We ran r2SCAN on BaI2 (Fm-3m) and found that its ε∞ is 3.60.